First-principles data

BaCa2MgAg4 [R-3m] | DFT (r2SCAN) | bulk resistivity times mean free path along the axis where the product is largest 22.4 ×10⁻¹⁶ Ω m²
TiNb6Mo3 [P2_1/m] | DFT (r2SCAN) | bulk resistivity times mean free path along the axis where the product is largest 11.8 ×10⁻¹⁶ Ω m²
Zr2IrPt [Amm2] | DFT (r2SCAN) | bulk resistivity times mean free path along the axis where the product is largest 15.4 ×10⁻¹⁶ Ω m²
CaPt6CuB2 [P6/mmm] | DFT (r2SCAN) | bulk resistivity times mean free path along the axis where the product is largest 15.6 ×10⁻¹⁶ Ω m²
SrZnGa [Imm2] | DFT (r2SCAN) | bulk resistivity times mean free path along the axis where the product is largest 27.0 ×10⁻¹⁶ Ω m²
SrPt2SnSb [P21/m] | DFT (r2SCAN) | bulk resistivity times mean free path along the axis where the product is largest 25.8 ×10⁻¹⁶ Ω m²
Y8Sn5Ge [I-4] | DFT (r2SCAN) | bulk resistivity times mean free path along the axis where the product is largest 373 ×10⁻¹⁶ Ω m²
Sr5Ca [Amm2] | DFT (r2SCAN) | bulk resistivity times mean free path along the axis where the product is largest 184 ×10⁻¹⁶ Ω m²
Sc2TaWC4 [P2/m] | DFT (r2SCAN) | bulk resistivity times mean free path along the axis where the product is largest 15.3 ×10⁻¹⁶ Ω m²
ZrTi3In2N2 [P3m1] | DFT (r2SCAN) | bulk resistivity times mean free path along the axis where the product is largest 38.5 ×10⁻¹⁶ Ω m²
Ti3Ru4Zn [P4/mmm] | DFT (r2SCAN) | bulk resistivity times mean free path along the axis where the product is largest 12.2 ×10⁻¹⁶ Ω m²
HfNbGaC [P-3m1] | DFT (r2SCAN) | bulk resistivity times mean free path along the axis where the product is largest 26.1 ×10⁻¹⁶ Ω m²